Calculated properties

Q: What does DFT-r2SCAN give for monoclinic Ba1 F1 O4 Re1 in C2/m?
A: The hole effective mass at 11° from the a axis is 7.5 m0, the hole effective mass along the b axis is 25 m0 and the effective hole mass along a direction tilted 11° from the normal to the a–b plane is 32 m0.

Q: What does r2SCAN+U+rVV10 give for orthorhombic Br2 Cl1 Mn1 Na1 in Cmcm?
A: The effective mass of electrons along the crystallographic a axis is 0.61 m0.

Task: estimate the DFT-r2SCAN result for orthorhombic Co1 La2 Pt1 in Amm2.
Answer: average Bader charge of La 1.26 e, average Bader charge of Co -0.93 e and average Bader charge of Pt -1.60 e

Q: What does DFT-r2SCAN give for tetragonal Ca1 Nb1 Pd6 in P4/mmm?
A: The average Bader charge of Ca is 1.32 e, the average Bader charge of Nb is 1.54 e and the average Bader charge of Pd is -0.48 e.

Q: What does DFT-r2SCAN give for monoclinic Cu2SiS3?
A: The valence-band separation E_v1 − E_v2 is 0.06 eV.

Q: What does DFT-r2SCAN give for hexagonal In1 Pt1 Sc1 in P-62m?
A: The ε′(633 nm) is 4.5 and the dielectric loss factor ε″ at 633 nm wavelength is 25.

Task: estimate the r2SCAN+U result for monoclinic Fe1 Ge2 O7 Pr1 in P2_1/c.
Answer: hole effective mass along the b axis 12 m0, m_h at 6° to [001] 20 m0 and hole effective mass at 6° from the a* axis 35 m0

Q: What does DFT-r2SCAN give for orthorhombic In2 Ir1 Y1 in Cmcm?
A: The average Bader charge of Y is 1.71 e, the average Bader charge of Ir is -1.78 e and the average Bader charge of In is 0.04 e.

Task: estimate the DFT-r2SCAN result for Ca4Cu2Au5 in P2/m.
Answer: interband part of Im ε(ω) at a photon energy of 0.5 eV 73, interband part of Im ε(ω) at a photon energy of 0.75 eV 31, interband part of Im ε(ω) at a photon energy of 1 eV 19, interband part of Im ε(ω) at a photon energy of 1.25 eV 15, interband part of Im ε(ω) at a photon energy of 1.5 eV 15 and interband part of Im ε(ω) at a photon energy of 2 eV 12

Q: What does r2SCAN+rVV10 shifted to the HSE06 gap give for triclinic C9H11N3O2S in P-1?
A: The refractive index n (λ → ∞) is 1.93, the clamped-ion dielectric permittivity ε(∞) is 3.71, the real refractive index (589 nm) is 2.06, the double refraction at long wavelengths is 0.738, the double refraction for 589 nm light is 0.972 and the direct absorption edge (α = 1 μm⁻¹) is 3.31 eV.

Task: estimate the r2SCAN+rVV10 result for tetragonal Br2 Cd1 Cl2 Cs2 in I4/mmm.
Answer: effective mass of conduction electrons within the a–b plane 0.43 m0 and effective mass of electrons along the crystallographic c axis 0.64 m0

Task: estimate the DFT-r2SCAN result for monoclinic Cl2 F4 Ge1 Rb2 in C2/m.
Answer: average volume per atom 20.7 Å³/atom